Computed values

* GaSe/ZrNBr vdW heterojunction: r²SCAN+rVV10 binding energy between the layers 12.7 meV/Å^2, separation between the two sheets 3.60 Å, dipole-induced potential step at the interface 0.0392 eV
* Mg(OH)2/WS2 vdW heterojunction: r²SCAN+rVV10 binding energy between the layers 15.1 meV/Å^2, separation between the two sheets 2.43 Å, dipole-induced potential step at the interface -0.147 eV
* MgAl2Se4/MoSSe vdW heterojunction: r²SCAN+rVV10 binding energy between the layers 14.2 meV/Å^2, separation between the two sheets 3.57 Å, dipole-induced potential step at the interface -0.0934 eV
* ZrSe3/HfNBr vdW heterojunction: r²SCAN+rVV10 binding energy between the layers 14.8 meV/Å^2, separation between the two sheets 3.54 Å, dipole-induced potential step at the interface 0.0375 eV
* SnSb2Te4 on Bi2Te3: r²SCAN+rVV10 (remark: unreliable, as it has next to no gap) binding energy between the layers 14.6 meV/Å^2, separation between the two sheets 3.57 Å, dipole-induced potential step at the interface -0.0408 eV
* LaOI/Cu2WS4 vdW heterojunction: r²SCAN+rVV10 binding energy between the layers 10.4 meV/Å^2, separation between the two sheets 3.52 Å, dipole-induced potential step at the interface -0.0604 eV
* PtTe2/HgI2 vdW heterojunction: r²SCAN+rVV10 binding energy between the layers 10.8 meV/Å^2, separation between the two sheets 3.71 Å, dipole-induced potential step at the interface -0.0834 eV
* ZrSe2/PtTe2 vdW heterojunction: r²SCAN+rVV10 (remark: unreliable, as it has next to no gap) binding energy between the layers 15.0 meV/Å^2, separation between the two sheets 3.50 Å, dipole-induced potential step at the interface 0.298 eV
* Mg(OH)2 on Mo0.25W0.75Se2: r²SCAN+rVV10 binding energy between the layers 13.9 meV/Å^2, separation between the two sheets 2.72 Å, dipole-induced potential step at the interface -0.0971 eV
* ZrSe2/HfSSe vdW heterojunction: r²SCAN+rVV10 binding energy between the layers 13.9 meV/Å^2, separation between the two sheets 3.42 Å, dipole-induced potential step at the interface 0.0250 eV
* PdSe2 on WTeS: r²SCAN+rVV10 binding energy between the layers 16.0 meV/Å^2, separation between the two sheets 3.25 Å, dipole-induced potential step at the interface -0.0247 eV
* ScOBr on PtTeS: r²SCAN+rVV10 binding energy between the layers 11.1 meV/Å^2, separation between the two sheets 3.39 Å, dipole-induced potential step at the interface -0.118 eV
* MoxW1−xS2 (x = 0.25)/HfS2 vdW heterojunction: r²SCAN+rVV10 binding energy between the layers 15.9 meV/Å^2, separation between the two sheets 3.34 Å, dipole-induced potential step at the interface -0.0360 eV
* MgI2/PbFI vdW heterojunction: r²SCAN+rVV10 binding energy between the layers 9.01 meV/Å^2, separation between the two sheets 3.82 Å, dipole-induced potential step at the interface -0.0428 eV
* HfSSe/GaS vdW heterojunction: r²SCAN+rVV10 binding energy between the layers 13.3 meV/Å^2, separation between the two sheets 3.44 Å, dipole-induced potential step at the interface 0.0748 eV
* MoSSe/WSi2N4 vdW heterojunction: r²SCAN+rVV10 binding energy between the layers 19.2 meV/Å^2, separation between the two sheets 3.40 Å, dipole-induced potential step at the interface 0.146 eV
* LaOCl on BiOBr: r²SCAN+rVV10 binding energy between the layers 10.4 meV/Å^2, separation between the two sheets 3.36 Å, dipole-induced potential step at the interface -0.0161 eV
* ScOBr/In2Se3-tet vdW heterojunction: r²SCAN+rVV10 binding energy between the layers 9.86 meV/Å^2, separation between the two sheets 3.52 Å, dipole-induced potential step at the interface -0.0503 eV
* PtSeS/ZrS2 vdW heterojunction: r²SCAN+rVV10 binding energy between the layers 14.4 meV/Å^2, separation between the two sheets 3.25 Å, dipole-induced potential step at the interface -0.0222 eV
* GeBi2Te4/SnS vdW heterojunction: r²SCAN+rVV10 binding energy between the layers 18.4 meV/Å^2, separation between the two sheets 3.37 Å, dipole-induced potential step at the interface 0.0763 eV
* SrFI/MoSi2N4 vdW heterojunction: r²SCAN+rVV10 binding energy between the layers 13.3 meV/Å^2, separation between the two sheets 3.58 Å, dipole-induced potential step at the interface 0.0403 eV
* CH on SnSe: r²SCAN+rVV10 binding energy between the layers 15.7 meV/Å^2, separation between the two sheets 2.75 Å, dipole-induced potential step at the interface -0.236 eV
* Mg(OH)2/BiITe vdW heterojunction: r²SCAN+rVV10 binding energy between the layers 11.7 meV/Å^2, separation between the two sheets 2.62 Å, dipole-induced potential step at the interface -0.158 eV
* PtSSe/HfNBr vdW heterojunction: r²SCAN+rVV10 binding energy between the layers 13.9 meV/Å^2, separation between the two sheets 3.53 Å, dipole-induced potential step at the interface 0.114 eV
* SiH/MoSe2 vdW heterojunction: r²SCAN+rVV10 binding energy between the layers 9.85 meV/Å^2, separation between the two sheets 2.76 Å, dipole-induced potential step at the interface -0.0334 eV
* HfSe2/MoxW1−xS2 (x = 0.5) vdW heterojunction: r²SCAN+rVV10 binding energy between the layers 15.6 meV/Å^2, separation between the two sheets 3.44 Å, dipole-induced potential step at the interface 0.00707 eV
* PdSe2 on InSe: r²SCAN+rVV10 binding energy between the layers 13.0 meV/Å^2, separation between the two sheets 3.32 Å, dipole-induced potential step at the interface 0.0416 eV
* SnSb2Te4 on MoSi2N4: r²SCAN+rVV10 binding energy between the layers 16.3 meV/Å^2, separation between the two sheets 3.54 Å, dipole-induced potential step at the interface 0.152 eV
* MoxW1−xSe2 (x = 0.75)/BiClTe vdW heterojunction: r²SCAN+rVV10 binding energy between the layers 13.8 meV/Å^2, separation between the two sheets 3.67 Å, dipole-induced potential step at the interface 0.00620 eV